{"compound": "(10-12) Re3B4 surface", "space_group": "No. 164", "method": "r2SCAN meta-GGA", "γ_surf [J m-2]": 3.62}